Calculated properties

ωB97M-V/SMD//B3LYP-D4 run on the aqueous oxidation of the Si-Si bond of Si(SiH3)2F-SiH3 (a cluster model of silicon) by H2SO5, 3 further explicit waters, etchant at 1 mol/L, its parts already together, multistep oxidation (remark: this method missed its lab check; the change with temperature is unreliable) finished: free energy of activation ΔG_act (80 °C, max. rise from reactants or any prior minimum) = 113.8 kJ/mol, lg(k/s⁻¹) per bond from Eyring theory at 80 °C and c(preassociated etchant) = 1 mol/L = -4.0, free energy of activation ΔG_act (130 °C, max. rise from reactants or any prior minimum) = 123.5 kJ/mol, lg(k/s⁻¹) per bond from Eyring theory at 130 °C and c(preassociated etchant) = 1 mol/L = -3.1
ωB97M-V/SMD//B3LYP-D4 run on wet etching of the Si-N bond in Si(NH₂)₂-NH of the ring cluster Si(NH₂)₂NH(SiH₂NH)₃ (silicon nitride model) by HF and H₃O⁺, with 3 extra water molecules treated explicitly, 1 mol L⁻¹ preassembled etchant, via an associative pathway (remark: this method missed its lab check; the change with temperature is unreliable; another path, with a much lower barrier, may be taken instead; ωB97M-V's Si-N barriers are far below those from measured etch rates) finished: free energy of activation ΔG_act (80 °C, max. rise from reactants or any prior minimum) = 43.2 kJ/mol, lg(k/s⁻¹) per bond from Eyring theory at 80 °C and c(preassociated etchant) = 1 mol/L = 6.5
ωB97M-V/SMD//B3LYP-D4 run on the aqueous cleavage of the Ge-Ge bond of Ge(GeH3)(OH)2-GeH3 (a cluster model of germanium) by F⁻, 4 further explicit waters, etchant at 1 mol/L, associative path (remark: this method missed its lab check; the change with temperature is unreliable; ωB97M-V's barriers for Ge and SiGe are far above those from measured etch rates) finished: free energy of activation ΔG_act (80 °C, max. rise from reactants or any prior minimum) = 121.2 kJ/mol, log10 of the per-bond transition state theory rate in s⁻¹ at 80 °C in 1 M etchant = -5.1
ωB97M-V/SMD//B3LYP-D4 run on aqueous In–As oxidation reaction between H₂O₂ and the In(OH)₂(H₂O)–AsH₂ molecular cluster model of InAs, multistep oxidation in 1 M etchant with 6 extra explicit solvent waters (remark: this method missed its lab check; the change with temperature is unreliable; probably too high, as this functional overestimates saddles with a long O-O bond; the metal has fewer neighbors than in many solids, so may react far more easily than its film; the metal may hold too few waters; ωB97M-V's barriers on metals are below measured ones) finished: free energy of activation ΔG_act (80 °C, max. rise from reactants or any prior minimum) = 122.7 kJ/mol, log10 of the per-bond transition state theory rate in s⁻¹ at 80 °C in 1 M etchant = -5.3